Simulation summary

| crystal | symmetry | system | functional | remark | result |
|---|---|---|---|---|---|
| tetragonal TiTa₄Fe₅ | P4/mmm | -2.4% biaxial strain in the (001) plane | r2SCAN | - | density of states within about 0.2 eV of the Fermi level 0.606 states/eV per atom; spin polarisation near the Fermi level 63.49 %; largest spin moment on one atom 1.418 μB |
| Pd3TaTeSe7 | Pm | -1.2% uniaxial strain along [001] | r²SCAN+D3(BJ) | - | lattice constant a 5.581 Å; lattice constant b 3.664 Å; lattice constant c 12.73 Å; density 7.538 g/cm³; mean distance to the nearest neighbour 2.515 Å; shortest distance from Pd to its first shell of neighbours 2.477 Å |
| trigonal V₃FeAl₂C₂ | P3m1 | - | PBEsol | - | density 5.183 g/cm³; mean distance to the nearest neighbour 2.148 Å; lattice constant a 2.884 Å; lattice constant c 12.75 Å; mean distance from the Fe site to its 3 nearest neighbours 1.932 Å |
| cubic ZrFeRu₄ | F-43m | on the lattice of ZrFeCo4 | r2SCAN | - | net moment 0.7 μB per atom |
| orthorhombic Ba₃Sn₂O₇ | Cmmm | - | HSE06 | - | computed band gap 3.5 eV |
| orthorhombic NaAgIn₂Se₄ | Aem2 | - | PET-MAD-S 1.6 (machine-learned potential) | - | shear modulus (Hill average) 8.34 GPa; Young's modulus (Hill average) 23.25 GPa; highest zone-centre vibration of the computed cell 241.4 cm⁻¹; energy relative to the I-4 order 42.61 meV/atom; Poisson's ratio (Hill average) 0.394; longitudinal speed of sound in a polycrystal 3.153 km/s |
| VPt2Al4 | R-3m | +2% uniaxial strain along [1-100] | r2SCAN | not the ground state; doubtful: the result may have an error that comes from the set-up or the analysis | largest spin moment on one atom 2.325 μB |
| tetragonal CaLa₅S₈ | I-4 | - | PET-OMat-S (machine-learned potential) | - | lowest optical phonon at the zone centre (negative if imaginary) 67.56 cm⁻¹ |
| tetragonal RuNi₂Ga | P4/mmm | - | HSE06 | doubtful: it includes the strain energy of another functional's geometry | energy of formation -0.2 eV per atom |
| trigonal CsGeO₆Cl | P312 | +1.6% uniaxial strain along [11-20] | r²SCAN+D3(BJ) | - | mean electron mass 0.71 electron masses |
| orthorhombic ScFeC₂ | Amm2 | - | PBEsol+SOC | - | density of states within about 0.2 eV of the Fermi level 0.558 states/eV per atom; largest spin moment on one atom 0.825 μB; largest orbital moment on one atom, in size 0.024 μB |
| rhombohedral BaAl₂TiO₆ | R3 | R3 order with 33% unlike pairs | MACE-MPA-0 (machine-learned potential) | - | energy relative to the R-3 order with 67% unlike pairs 42.56 meV/atom |
| tetragonal Sr₂Zn₃Ga₄Pb | P-4m2 | -0.8% uniaxial strain along [110] | PBEsol | - | density of states within about 0.2 eV of the Fermi level 0.334 states/eV per atom; energy relative to the unstrained cell 0.422 meV/atom; uniaxial stress, positive in tension -0.675 GPa |
| tetragonal TiPd | P4/nmm | - | WC | - | computed band gap 0.0 eV |
| hexagonal SrPtAu₄ | P-6m2 | on the lattice of SrPtCu4 | LDA | - | computed band gap 0.0 eV |
| trigonal La₃Y₂AlO₉ | P3m1 | - | HSE06 | - | volume 14 Å³ per atom |